gas-phase reaction ZnMe(acac) → Zn(acac) + Me, acac: acetylacetonato by r2SCAN-D4//PBE0-D3(BJ) (remark: the same calculation in ωB97M-V missed its lab check) -> bond dissociation energy at 298 K (as an enthalpy) 289.9 kJ mol⁻¹
non-crystalline Ga-Zn oxide of metal composition Ga:Zn = 1:2, Zn atom (bonded to 4 O; 2.49 Å from the defect) at interstitial H (charge -1; as a hydroxyl; nearest metals Zn at 2.4 Å, Ga at 2.5 Å, Zn at 2.5 Å, Zn at 2.5 Å and Ga at 3.0 Å) by LAK on r2SCAN geometries (remark: such values missed their lab check; a learned potential made the glass; metals trap two of the electrons, and in HSE06 such forms are almost never as stable as charge +1) -> ⁶⁷Zn quadrupole coupling C_Q (eQV_zz/h) 22.0 MHz
atomic S on the Si-terminated tetragonal MoSi2(112) surface, S coverage 1.2 atoms/nm², lowest-energy site by rev-vdW-DF2 -> greatest distance moved by a host atom 0.34 Å, host strain energy E_strain 0.44 eV
the gas-phase dissociative ionization e⁻ + LaHCl2 → LaHCl + Cl⁺ + 2 e⁻ by CCSD(T)//ωB97X-D3(BJ) (remark: not checked against measurements) -> thermochemical reaction threshold ΔE(0 K) 18.20 eV
AlNi3 in Pm-3m, No. 221, C trapped at a vacancy of Al, carbon with 6 Ni in its first coordination shell by PBEsol on rescaled r2SCAN geometries (remark: not checked against measurements; run without spin, though r2SCAN would give the crystal moments) -> Eb of interstitial C to the vacancy (no ZPE, Eb > 0 for attraction) 0.17 eV, Eb(C–vacancy) for interstitial C (positive = bound, incl. r²SCAN ZPE) 0.18 eV
single gas-phase pair of neutral V and In atoms, lowest electronic state obtained, classical binary collision, repulsive part of the potential only, energy in the centre-of-mass frame by scalar-relativistic LDA (remark: not checked against measurements) -> diffusion cross section at 100 eV 4.40 Å², diffusion cross section at 300 eV 2.65 Å², diffusion cross section at 1000 eV 1.41 Å², diffusion cross section at 3000 eV 0.736 Å²
W(110) (clean surface), reaction [C5H4N]* + Ru(tmm)(CO)3 → [C5H4N]Ru(tmm)(CO)2* + CO (Ru(tmm)(CO)3 = tricarbonyl(trimethylenemethane)ruthenium) at a full inhibitor layer of pyridine (bound by pyridine → C5H4N* + ½ H2; 4.7 per nm²), 1.48 nm² surface unit cell, gas-phase pressure of 10 Pa by transition-state theory on r2SCAN+rVV10 (remark: not checked against measurements; from a constrained structure, not a true saddle; other bonds change too; the final products' energy is unknown; with estimated vibrations) -> lg(r_net / s⁻¹) per site, competing pathways excluded, T = 150 °C -31.3, lg(r_net / s⁻¹) per site, competing pathways excluded, T = 250 °C -25.9, lg(r_net / s⁻¹) per site, competing pathways excluded, T = 350 °C -22.2
corundum (Al2O3), germanium substituting for aluminum, charge -2, spin 1/2, about C3 symmetry, nucleus: Al with 6 O at 1.78 to 2.00 Å, 4.04 Å from the atom with the most spin, mean of 3 alike by PBEsol on HSE06 geometries (remark: this charge is never the stable one) -> ²⁷Al nuclear quadrupole coupling constant (NQCC) -6.22 MHz, spin-up minus spin-down electron count in the atom's Voronoi cell 0.001 electrons
polar orthorhombic (Pca21) HfO2 with Ti on 6.25% of the cation sites, (001) film at -3% biaxial strain, one quasi-random Hf30Ti2O64 cell, uniform polarization reversal with the polar and spacer layers swapping roles by r2SCAN+rVV10 (remark: this method missed its lab check; real films switch at far lower fields) -> intrinsic Ec from the steepest slope of the path (forward) 21.9 MV/cm, backward-switching intrinsic Ec, from the steepest gradient of the energy–polarization path 22.0 MV/cm
SiO2/Si3N4 interface, Si atom (bonded to 3 N at 1.80 to 2.12 Å; 3.4 Å from the defect's centre; 6.3 Å into the amorphous Si3N4 from the interface) at an N vacancy (charge -2; spin moment 1 μB; 4.6 Å into the amorphous Si3N4 from the interface) in a stack by PBEsol ΔSCF on HSE06 geometries (remark: atoms' shifts narrowly missed their lab check; one small model of the interface; the mean of any spin-split line; atoms move off their sites; the frozen core made Si's shifts 12% too large in test molecules) -> Si 2p chemical shift relative to the same atom in the absence of the defect -2.40 eV
gas-phase dissociative ionization e⁻ + MgCp2 → MgCp + Cp⁺ + 2 e⁻ by ωB97M-V//ωB97X-D3(BJ) (remark: not checked against measurements) -> thermochemical reaction threshold ΔE(0 K) 11.85 eV
the gas-phase dissociative ionization e⁻ + SiH(OEt) → SiH + OEt⁺ (rearranged) + 2 e⁻ by PBE0-D3(BJ)//ωB97X-D3(BJ) (remark: not checked against measurements) -> thermochemical reaction threshold ΔE(0 K) 10.81 eV
a free-standing (011) film of 8 cation layers cut from monoclinic (P21/c) HfO2, at -3% biaxial strain, bare by HSE06 on r2SCAN+rVV10 geometries (remark: not checked against measurements) -> surface energy (mean of both faces, relative to the equally strained crystal) 1.6 J m⁻², total energy minus that of the strain-free bulk P21/c structure 518.7 meV per cation, total energy of the uncleaved crystal at matching strain relative to that of undeformed monoclinic bulk (space group P21/c) 83.6 meV per cation, vacuum-level difference ΔE_vac between the two sides (absolute value) 0.00 eV
cyclic CH(SiCl2)CHCHCHCH adsorbed on the Si-terminated TiSi(210) surface (lattice parameters b < c < a) by optB88-vdW//rev-vdW-DF2 (remark: the same calculation in rev-vdW-DF2 missed its lab check) -> formation energy w.r.t. HCl(g) + SiH4(g) + CH4(g) + H2(g) 2.13 eV
bare Mo(110), reaction [C4H10N]* + MoCl5 → Cl* + [C4H10N]MoCl4 at a full inhibitor layer of butylamine (bound by BuNH2 → C4H10N* + ½ H2; 5.9 per nm²), 1.54 nm² cell by optB88-vdW//r2SCAN+rVV10 (remark: not checked against measurements; the top may be a constrained point on the way into the layer) -> ETS − E(separated reactants) 1.13 eV
bare Rh(111), O atom (in CO; bonded to C) of reacted COS (split into CO (on Rh) and S (on Rh)), coverage 1.01 per nm² by PBEsol ΔSCF on r2SCAN+rVV10 geometries (remark: its lab check passed, but had no case like this; other products may be lower) -> O 1s core-level binding energy (CLBE, Fermi-level reference, aligned to one measured peak) 530.42 eV
CSi in P6_3mc, No. 186, Ge on Si's site at the triple Shockley stacking fault (5,3) on (0001), 4H structure, stacking in Zhdanov notation toward the Si-polar face, net charge 0, ΔE = E(site) − E(bulk h site) by HSE06 on r2SCAN geometries (VASP) (remark: not checked against measurements) -> segregation energy E_seg (negative if favorable) in locally cubic stacking, 0.9 Å from the fault center on the anion-face side 0.020 eV, E_site at d = 1.6 Å from the fault center (cation-face side, hexagonal layer) 0.000 eV
gaseous VCl3I, name: trichloroiodovanadium by B2GP-PLYP-D3(BJ)//ωB97X-D3(BJ) (remark: not checked against measurements; probably a little low, as the bonds to iodine come out too short) -> vertical first electron affinity 3.15 eV
solid MnCl2 in R-3m, etch reaction MnCl2(s) + CH4(g) → MnCl(CH3)(g) + HCl(g) by HSE06-D3(BJ)//r2SCAN+rVV10 (remark: only r2SCAN+rVV10 has a lab check's verdict) -> total reaction energy per atom removed 4.44 eV
aqueous cleavage of the Si-O bond of Si(OH)2-O in the ring Si(OH)2O(SiH2O) (a cluster model of strained SiO2) by HF with H3O⁺, reactants plus 3 explicit H2O, preformed etchant complex conc. 1 M, associative mechanism by ωB97M-V/SMD//B3LYP-D4 (remark: this method missed its lab check) -> ΔG of the reactant complex vs. separated reactants (25 °C) 28.1 kJ mol⁻¹, Gibbs energy change at 25 °C on going from the separated reactants to transition state 1 (Si-F formation accompanied by 2 H transfers) 35.9 kJ mol⁻¹, ΔG(separated reactants → intermediate adduct) at 25 °C -12.0 kJ mol⁻¹, free energy of the product complex with respect to the isolated reactants at 25 °C -96.5 kJ mol⁻¹
V_N near the interface of coherently strained Al0.25Ga0.75N on GaN(0001), d = 1.6 Å from interface 1 into GaN, (0001) Ga-face of GaN abutting Al0.25Ga0.75N, NN: 4 Ga by HSE06 (remark: one site in one model; shallow levels aren't counted) -> stable defect charge at EF − EV = 0, with EV that of GaN 3 e, stable defect charge state at EF = EC of GaN -1 e
a shorted capacitor of wurtzite Al0.67Sc0.33N (0001) between Pt(111) electrodes, 8 cation planes thick, ordered alloy with zigzag chains of the rarer cation, fcc Pt strained to fit the film, abrupt single-domain model, with 1/3 H added for each outermost cation at its top interface, polarized away from the top interface by HSE06 band edges on the r2SCAN+rVV10 line-up (remark: this method missed its lab check) -> Schottky barrier for electrons ΦBn (P away from the contact) 2.34 eV, conduction-band offset from the electrode Fermi level (P toward the interface) 2.52 eV, hole injection barrier at the electrode from which the polarization points away 1.93 eV, Φp (P pointing toward the interface) 1.75 eV
an O vacancy near the interface of amorphous HfO2 on amorphous InGaZnO4, 2.7 Å into the amorphous InGaZnO4 from interface 1, at a site bonded to 1 Ga + 1 In + 1 Zn, Fermi level at the VBM of amorphous InGaZnO4, against O2 molecules by HSE06 (remark: one site in one model; not checked against measurements) -> formation energy, charge state +1 0.54 eV, formation energy, charge state 0 3.00 eV
bilayer WSi2N4 in the parallel AbBcBbA BcCaCcB configuration, site letters run upward, anions uppercase, doped between two symmetric gate electrodes, Fermi statistics at 300 K, nuclei fixed, step = V_above − V_below with each vacuum potential extrapolated to mid-height between the outermost atoms by r2SCAN+rVV10 (remark: this method missed its lab check) -> electrostatic potential jump at a sheet hole density of 3×10¹³ cm⁻² 12.7 mV, electrostatic potential jump at a sheet hole density of 1×10¹³ cm⁻² 38.5 mV, electrostatic potential jump at a sheet hole density of 0.3×10¹³ cm⁻² 87.4 mV, potential step at charge neutrality 133.7 mV, potential step at an n-type carrier density of 0.3×10¹³ cm⁻² 77.9 mV, potential step at an n-type carrier density of 1×10¹³ cm⁻² 37.4 mV